We ran r2SCAN+rVV10 on MoCl5 adsorbed on a full inhibitor layer of hexafluoroacetylacetone (enol) (bound by Hhfac + OH* → C5HO2F6* + H2O; 2.7 per nm²) on a-Al2O3 with an OH site density of 7.2 sites/nm² (slab cell with a surface area of 1.11 nm²) (remark: one patch of a glass that a learned potential made; the slab has a lower form) and found that its shortest distance from the molecule's Cl to an inhibitor's F is 3.17 Å, its height of the precursor's Mo above the undisturbed layer's top heavy atom is 1.2 Å and its net Bader charge of the adsorbed molecule is 0.02 e.